{"formula": "NbW2Mo3", "sg": "Cmmm, No. 65", "xc": "DFT (r2SCAN)", "remark": "metallic, and in good metals electrons carry most of the heat", "B/G": 2.18, "v_l [km s⁻¹]": 5.82, "shear-wave speed c_s [km s⁻¹]": 3.11, "v_m [km s⁻¹]": 3.47, "Debye temperature θ_D [K]": 410, "lower limit of lattice thermal conductivity [W/m-K]": 1.1}
{"formula": "Zr2ZnSi2", "sg": "C2/m, No. 12", "xc": "DFT (r2SCAN)", "ε_2 at 0.5 eV excluding the intraband (Drude) term": 67, "ε_2 at 0.75 eV excluding the intraband (Drude) term": 47, "ε_2 at 1 eV excluding the intraband (Drude) term": 36, "ε_2 at 1.25 eV excluding the intraband (Drude) term": 30, "ε_2 at 1.5 eV excluding the intraband (Drude) term": 24, "ε_2 at 2 eV excluding the intraband (Drude) term": 20}